Simulation summary

GaP [F-43m], perfect screw dislocation, Burgers vector 1/2⟨110⟩, line along ⟨110⟩, core structure: glide set, reconstructed with a double period, dipole array with cores 19 Å apart by r2SCAN (remark: this method missed its lab check; the lowest core is split in two, so its energy depends on the cell) => excess core energy per unit length over the most stable r2SCAN core structure 0.036 eV/Å